Calculated properties

At the G0W0@ωB97X-D3(BJ)//ωB97X-D3(BJ) level, gaseous GaBr3(py) (name: tribromo(pyridine)gallium) (remark: not checked against measurements) shows a binding energy of occupied level 2, counted from the highest, with levels of like energy grouped of 10.3 eV, a binding energy of occupied level 3, counted from the highest, with levels of like energy grouped of 10.6 eV, a binding energy of occupied level 4, counted from the highest, with levels of like energy grouped of 11.0 eV, a binding energy of occupied level 5, counted from the highest, with levels of like energy grouped of 11.4 eV, a binding energy of occupied level 6, counted from the highest, with levels of like energy grouped of 11.7 eV and a binding energy of occupied level 7, counted from the highest, with levels of like energy grouped of 12.2 eV. At the HSE06+D3(BJ)//r2SCAN+rVV10 level, rhodium cluster (n = 6) on a bare monoclinic-phase WO₃(001) substrate (unreacted on the surface) (remark: the same calculation in r2SCAN+rVV10 missed its lab check; may include a change of the surface itself; the program warned about an electronic state; the flat form isn't level) shows a ΔE(upright or heaped − flat-lying) of -2.30 eV. According to TASK, Ga-on-As substitution close to the Al₂O₃/In₀.₅Ga₀.₅As(110) heterointerface (interface 1, upper (110) surface of In₀.₅Ga₀.₅As adjoining Al₂O₃: site 3.1 Å within In₀.₅Ga₀.₅As, bonded to 2 Ga + 2 In) (remark: one site in one model; the same calculation in HSE06 missed its lab check) has a Fermi level position above the In₀.₅Ga₀.₅As VBM where the stable charge state changes between 0 and -2 of 0.73 eV. According to rev-vdW-DF2, an ordered monolayer of the phosphonic acid C10H6F17O3P (R-PO(OH)2 → RPO3* + H2, R = 1H,1H,2H,2H-perfluorodecyl) on bare Rh(111) (2.3 molecules per nm², 1 per cell) (remark: this kind of calculation missed its lab check; such changes were mostly too negative) has a ΔΦ of 0.41 eV. According to LAK on r2SCAN geometries, an O atom (bonded to 1 Ga and 3 Zn; 3.12 Å from the defect) at an O vacancy (charge +2; the missing O was bonded to 4 Zn; nearest metals Zn at 2.1 Å, Zn at 2.4 Å, Zn at 2.6 Å, Zn at 3.0 Å and Ga at 3.2 Å) in non-crystalline Ga-Zn oxide of metal composition Ga:Zn = 1:5 (remark: such values missed their lab check; a learned potential made the glass; includes a lasting rearrangement of the glass) has a ¹⁷O C_Q of -2.15 MHz. At the PBEsol level, the band of the C-C stretch of CH2 bonded to C and Si (mixed with the C-C stretch of CH3 bonded to C; one mode per cell) at the reacting site after the step O-H* + Si(nPr)Cl3 → O-Si(nPr)Cl2* + HCl on amorphous SiO₂ surface with 4.1 OH groups per nm² (cell area 1.5 nm²) (remark: such values missed their lab check in r2SCAN+rVV10; one small patch, and a learned potential made the glass; the product may have lower forms) shows a harmonic frequency ω of 891 cm⁻¹. At the r2SCAN+rVV10 level, H_i near the a-Al₂O₃/1L-WSe₂ interface (0.4 Å deep on the ML WSe₂ side of interface 2, +1 charge state bonded to 1 O, -1 charge state bonded to 1 Al) (remark: one site in one model; includes a wider rearrangement of the stack; not converged with the cell's size; a charge may be bound only by the small cell; its depth differs with its charge; the same calculation in HSE06 missed its lab check) shows an effective U for charge state 0 of -2.18 eV. According to r2SCAN, the F-43m GaAs host with thallium incorporated at 1.56% of the gallium lattice positions (3.4×10²⁰ cm⁻³) (periodic dopants in the neutral charge state, lattice vectors of the r2SCAN-relaxed undoped host, spin-orbit effects omitted) (remark: not checked against measurements) has a folding-corrected conduction band slope dE/dk relative to the undoped band's, at the energy one electron per dopant would fill up to of 1, a conduction-band unfolding weight at the nominal Fermi energy for one electron per impurity of 99 %, a site-projected CB weight on Tl (at the filling level for 1 electron/dopant) of 1.5 % and a pre-doping CB weight on the replaced atom at E_F for 1 e⁻ per dopant of 0.9 %. According to HSE06 on r2SCAN geometries, an In atom (bonded to 5 O; 3.56 Å from the defect) at an O vacancy (charge +2; the missing O was bonded to 4 In; nearest metals In at 2.3 Å, In at 2.4 Å, In at 2.6 Å, In at 2.7 Å and Ga at 3.3 Å) in a-InGaZnO (In:Ga:Zn = 3:2:1) (remark: such values missed their lab check, which had only other elements; a learned potential made the glass; the structure isn't a minimum in HSE06) has a C_Q (e²qQ/h) of ¹¹⁵In of -207 MHz. At the PBEsol (partly with r2SCAN force constants) + T-matrix and Boltzmann transport level, a substitutional hydrogen impurity at the selenium site in cubic ZnSe (charge state +1, off-center H, free-carrier scattering neglected, defect concentration 1×10²⁰ cm⁻³) (remark: the same calculation in r2SCAN missed its lab check on dopants that give free carriers) shows a lattice thermal conductivity at 300 K with defect scattering from the mass difference only of 16.3 W/(m K). At the r2SCAN level, an O atom (bonded to 2 Ga and 1 Zn; 3.35 Å from the defect) at an O vacancy (charge +2; the missing O was bonded to 3 Ga; nearest metals Ga at 1.9 Å, Ga at 2.8 Å, Ga at 2.9 Å, Ga at 3.1 Å and Ga at 3.6 Å) in amorphous Ga-Zn oxide (Ga:Zn = 5:1) (remark: such values missed their lab check; a learned potential made the glass; includes a lasting rearrangement of the glass; the sign means little, as η is near 1) shows a ¹⁷O C_Q of -5.75 MHz and an asymmetry η_Q of the quadrupole coupling tensor of 0.95. According to r2SCAN+rVV10 on rescaled r2SCAN geometries, Cl bound to the Si vacancy in Mo₃Si in No. 223 (Cl coordinated by 12 Mo) (remark: not checked against measurements) has an interstitial Cl–vacancy binding energy without zero-point correction (positive = attractive) of 6.37 eV and an E_b(Cl–vacancy) for interstitial Cl (positive = bound, incl. r²SCAN ZPE) of 6.41 eV. According to r2SCAN, interstitial gold in alpha-Al₂O₃ (lowest-energy configuration for each charge state) (remark: a doubtful state; not checked against measurements) has a lowest diagonal component of the elastic dipole tensor in its principal axes, for charge state -1 and a Fermi level at the valence band edge (positive if it swells the crystal) of 32.2 eV, an elastic dipole tensor, middle principal component, q = -1, E_F at VBM, positive if the defect expands the lattice of 44.2 eV and a largest eigenvalue of the defect force-dipole tensor at charge -1, with the Fermi level at the valence band edge (positive when the defect expands the lattice) of 52.2 eV. According to RPBE//r2SCAN+rVV10, the reaction Zn* + 2 F* + 2 PMe3(g) → ZnF2(PMe3)2(g) at the added Zn atom (originally bonded to 5 F) on ZnF2(110) with one added ZnF2 unit (1.65 nm² cell) (remark: not checked against measurements) has an overall reaction energy per atom removed of -0.47 eV. At the r2SCAN level, a substitutional calcium impurity at the lanthanum site next to a substitutional magnesium impurity at the aluminum site in rhombohedral LaAlO₃ in No. 167 (in the q = 0 charge state) (remark: such values missed their lab check) shows an initial-state shift in O 1s core-electron binding energy (ΔCEBE) from its perfect-crystal value, for a single atom 1.6 Å from the defect center of -0.48 eV, an initial-state shift in O 1s core-electron binding energy (ΔCEBE) from its perfect-crystal value, for a single atom 1.7 Å from the defect center of 2.96 eV, an initial-state shift in O 1s core-electron binding energy (ΔCEBE) from its perfect-crystal value, for a single atom 1.9 Å from the defect center of -0.56 eV, an initial-state shift in O 1s core-electron binding energy (ΔCEBE) from its perfect-crystal value, for a single atom 2.4 Å from the defect center of 2.94 eV, an initial-state shift in O 1s core-electron binding energy (ΔCEBE) from its perfect-crystal value, for a single atom 2.9 Å from the defect center of -0.19 eV and an initial-state shift in O 1s core-electron binding energy (ΔCEBE) from its perfect-crystal value, for a single atom 3.0 Å from the defect center of -0.13 eV. At the rev-vdW-DF2 level, the reaction Si3H8* → SiH3SiH2SiH2* + H* on Si-terminated NbSi2(10-12) precovered with 16.3 F per nm² (1.53 nm² cell) (remark: this method missed its lab check on clean surfaces' barriers; the layer has a lower arrangement that the search missed; the barrier may be far too high, as the path may not begin at the reactant's lowest pose; the surface itself rearranges; counts from the reactant's rearranged layer; the top may be too high, as its layer is in a higher form than the reactant's; may include a further rebuilding of the surface; it binds differently on the clean surface) shows a ΔΔE_TS (covered − clean, each vs. gas phase) of 3.22 eV. According to PBEsol, ZnO in No. 186 (wurtzite, [0001] tension at a fixed hydrostatic pressure of 4 GPa, other stress components relaxed, stress and strain relative to the hydrostatic state) has a true tensile stress at 15% strain of 28.2 GPa, a true tensile stress at 17.5% strain of 32.5 GPa, a true tensile stress at 20% strain of 34.3 GPa and a true tensile stress at 20.6% strain of 33.8 GPa. According to HSE06, Hf on In's site next to Zn on In's site in bixbyite In2O3 in Ia-3 (charge +1, spin 1/2, on the In site with 6 O at a mean 2.19 Å and the In site with 6 O at a mean 2.19 Å, about C1 symmetry, nucleus: In with 6 O at 2.12 to 2.26 Å, 2.26 Å from the atom with the most spin) (remark: a lower, rearranged state exists; the isotropic part lacks core polarization) has a ¹¹⁵In isotropic hyperfine constant of -72.7 MHz and an axial component of the ¹¹⁵In hyperfine tensor, (A∥ − a_iso)/2 of -1.04 MHz. At the HSE06 on r2SCAN geometries level, the F-43m InAs host with mercury incorporated at 3.12% of the indium lattice positions (5.6×10²⁰ cm⁻³) (periodically arranged neutral impurities, cell dimensions from r2SCAN+rVV10 for the undoped crystal, no spin-orbit interaction) (remark: not checked against measurements) shows a depth of the Fermi level below the VBM of 0.183 eV and a height of the conduction-band minimum (CBM) above the Fermi energy of 0.483 eV. At the PBE0-D3(BJ)//ωB97X-D3(BJ) level, the gas-phase protolysis Sn(CH3)4 + HCl → Sn(CH3)3Cl + CH4 (remark: the same calculation in ωB97M-V missed its lab check on activation energies) shows a ΔH‡(298 K) relative to separated reactants on the singlet surface of 70.6 kJ mol⁻¹. According to ωB97X-D3(BJ), the O-atom transfer IrCl(CO)₃(g) + N₂O(g) → IrOCl(CO)₃(g) + N₂(g) (remark: a species has a lower, rearranged form) has a ΔS_r(T = 298 K, P = 1 bar) of -2.3 J/(mol K) and a reaction zero-point energy change ΔE_ZPE of -7.5 kJ mol⁻¹. According to r2SCAN, interstitially incorporated Ge in amorphous La₂O₃ (charge q = +2, average of all cells) (remark: a learned potential made the glass; a saddle is unconfirmed) has a Bader net charge q_B of Ge at the top of the migration barrier of 1.23 e, a total magnetic moment at the transition state of migration of 0.0 Bohr magnetons, a nearest-neighbor distance of Ge at the transition state of migration of 1.81 Å and a distortion energy of the amorphous matrix at the saddle point for migration of 6.23 eV. According to HSE06 on r2SCAN+rVV10 geometries, anatase-phase TiO₂ in which 1 Sc and 1 Sb replace Ti atoms in a cell of 16 formula units (energetically preferred among sampled configurations, mechanically free) (remark: the same calculation in r2SCAN+rVV10 missed its lab check; these methods wrongly put other TiO2 phases below rutile) has a total-energy difference (this phase minus rutile) of -69.6 meV per formula unit. At the PBEsol level, polar orthorhombic (Pca21) ZrO2 with N on 3.12% of the anion sites and F on 3.12% of the anion sites (stress-free, Zr32O60N2F2 cell, uniform polarization reversal through the tetragonal structure) (remark: not checked against measurements) shows a polarisation switching barrier of 44.9 meV per formula unit, a ΔE(reversed − initial), same dopant site occupancy of 4.3 meV per formula unit and a switched charge density along c divided by two (P_s) of 51.2 μC cm⁻².